Calculated properties

| Compound | Symmetry | System | Theory | Remark | Result |
|---|---|---|---|---|---|
| gas-phase ligand exchange Al(CH3CH(CH3)O)(CH3)2 + GeH4 → AlH(CH3)2 + GeH3OCH(CH3)2 | - | - | ωB97M-V//ωB97X-D3(BJ) | - | κ_Eckart (highest TS, 100 °C) 1; κ_Eckart (highest TS, 200 °C) 1; κ_Eckart (highest TS, 300 °C) 1; κ_Eckart (highest TS, 400 °C) 1 |
| (10-10) surface of wurtzite (P63mc) GaN | - | bare, most favorable termination located | r2SCAN+rVV10 | not checked against measurements | specific surface energy 2.10 J/m2 |
| amorphous Ga-Zn-O with Ga:Zn = 5:1 | - | O atom (bonded to 3 Ga; 3.06 Å from the defect) at an O vacancy (charge 0; the missing O was bonded to 3 Ga; nearest metals Ga at 1.5 Å, Ga at 1.7 Å, Ga at 2.4 Å, Ga at 3.1 Å and Ga at 3.4 Å) | DFT (r2SCAN) | such values missed their lab check; a learned potential made the glass | C_Q(¹⁷O) 6.96 MHz; asymmetry parameter of the nuclear quadrupole interaction 0.28 |
| reaction Ru(acac)3* → Ru(acac)2* + acac* on Al-terminated RuAl(100) precovered with 11.2 H per nm² | - | 1.61 nm² cell, acac: acetylacetonate | r2SCAN+rVV10//rev-vdW-DF2 | the same calculation in rev-vdW-DF2 missed its lab check on clean surfaces' barriers; any barrier to entering the layer is left out | transition-state energy relative to the gas-phase reactant -4.30 eV |
| interstitial oxygen near the 4H-SiC(1-100)/SiO2 interface | - | 0.1 Å into the amorphous SiO2 from interface 2, bonded to 1 C + 2 Si at charge +2, bonded to 2 Si at charge -2, Fermi level at the VBM of 4H-SiC, against O2 molecules | hybrid DFT (HSE06) | one site in one model; not checked against measurements | formation energy of the +2 charge state -2.57 eV; formation energy of the +1 charge state -2.29 eV; formation energy of the 0 charge state -1.30 eV |
| the reaction C2* → 2 C* on Al/Cu-terminated θ-CuAl2(101) | - | - | RPBE//rev-vdW-DF2 | not checked against measurements; the surface itself rearranges | ΔrE for separately adsorbed species 0.11 eV |
| Ge(100)-2×1 saturated with one SH and one H per dimer (SH groups aligned on one side of the row) | - | gain peak (mostly the antisymmetric C-H stretch of CH3 bonded to N; the higher in wavenumber of 2 such) in the infrared difference spectrum (after less before, reacting groups only, field normal to the surface, 20 cm-1 line width) of the step S-H* + Hf(NMe2)4 → S-Hf(NMe2)3* + HNMe2, 1.3 nm² supercell | r2SCAN+rVV10 | not checked against measurements; the product may have lower forms | ΔIIR gained per cell (equal-height single line) 3.4 km/mol |
| Br loss from SiBr3N(CH3)2* to give SiBr2N(CH3)2* and Br* on the Si-terminated (210) facet of HfSi (axis convention b < c < a) | - | - | RPBE//rev-vdW-DF2 | not checked against measurements; a bond is so stretched that an adsorbate may be little more than its pieces | ΔrE for separately adsorbed species -1.16 eV |
| Si2Zr | Cmcm | phosphorus hopping between interstitial positions, in its stable configuration P displaces Si and occupies its site, along [100], where diffusion is fastest | RPBE + harmonic transition-state theory on rescaled r2SCAN geometries and vibrations | not checked against measurements; one saddle of the network is mostly a move of host atoms, with an assumed prefactor; a lower path may have been missed; most of the impurity would be trapped at vacancies, so a measured diffusivity would be lower | log10 diffusivity (m²/s, T = 100 °C) -19.2; log10 diffusivity (m²/s, T = 400 °C) -13.7; log10 diffusivity (m²/s, T = 800 °C) -11.2; effective activation energy of diffusivity, −kB d(ln D)/d(1/T), at 400 °C 0.91 eV; log₁₀[D₀/(m² s⁻¹)] at 400 °C -6.9 |
| C | Fd-3m | substitutional magnesium next to a lattice vacancy, charge -3, spin 1/2, about Ci symmetry, nucleus: C with 4 C at 1.53 to 1.55 Å, 4.45 Å from the atom with the most spin, mean of 2 alike | r2SCAN on HSE06 geometries | in a test radical the isotropic part was over 25% off the all-electron value | A_iso(¹³C) 9.95 MHz; dipolar part of the ¹³C hyperfine interaction, (A∥ − A_iso)/2 1.47 MHz |
| the gas-phase ligand exchange MoH3Cl + AlH3 → MoH4 + AlH2Cl | - | - | ωB97X-D3(BJ) | - | interatomic distance R(Mo-H) of the newly created bond in the first product 1.69 Å; MBO(Mo–H) for the new bond in the first product 0.98; Hirshfeld charge of Mo in the first product 0.55 e; length of the newly formed Al–Cl bond in the second product 2.10 Å; Mayer bond order of the new Al-Cl bond in the second product 1.18; q(Al) (Hirshfeld, second product) 0.52 e |
| Q³ α-cristobalite SiO2(101) surface (4.9 SiOH nm⁻²) | - | band of the Si-O stretch of O bonded to Si and Zn (mixed with the Zn-O stretch of O bonded to Si and Zn; one mode per cell) at the reacting site before the step Zn-O-H* + Hf(NMe2)4 → Zn-O-Hf(NMe2)3* + HNMe2 (earlier: ZnMe2 binds at O-H and loses Me as CH4, then H2O replaces the grafted group's Me with OH, releasing CH4), 1.6 nm² supercell | rev-vdW-DF2 | not checked against measurements | infrared intensity per cell for polarization perpendicular to the surface 160 km/mol |
| 2H-AlN | - | zirconium substitutional on aluminum next to a zirconium substitutional on aluminum, charge -1, spin 1/2, about Cs symmetry, nucleus: N with 3 Al at 1.83 to 1.87 Å and 1 Zr at 2.12 Å, 2.12 Å from the atom with the most spin, mean of 2 alike | hybrid DFT (HSE06) | - | ¹⁴N isotropic hyperfine coupling constant 0.71 MHz; axial part b of the ¹⁴N hyperfine interaction (A∥ = a_iso + 2b) 1.22 MHz; CQ(¹⁴N) -0.91 MHz; nuclear quadrupole coupling asymmetry η 0.11; spin density integrated over the atom's Voronoi cell 0.037 electrons; integrated p spin density inside the atomic PAW sphere 0.010 electrons |
| atomic H adsorbed on Rh(211) precovered with 2.2 acac per nm² | - | 1.78 nm² cell, acac: acetylacetonate | RPBE//rev-vdW-DF2 | the same calculation in rev-vdW-DF2 missed its lab check on clean surfaces | formation energy referenced to gas-phase H2 -0.25 eV |
| tetragonal MoSi2(110) surface (Mo/Si-terminated) containing one In-on-Si point defect at a depth of 2.3 Å | - | - | BEEF-vdW on rescaled rev-vdW-DF2 geometries | the same calculation in rev-vdW-DF2 missed its lab check on pure metals | E_subst for In replacing Si, with μ(In) = E(InH3, gas) − (3/2)E(H2, gas) and μ(Si) = E(solid Si) per atom 0.64 eV; seg. energy (ref. like site at depth 4.5 Å, negative favors this site) 0.11 eV |
| HfSiO4 | I41/amd | Co on Hf's site, net spin 5 μB at charge 0 and 4 μB at charge -1 | HISS | - | ΔQ in the one-dimensional configuration coordinate diagram (0/-1) 2.92 amu^½ Å; maximum atomic displacement between charge states 0 and -1 0.16 Å |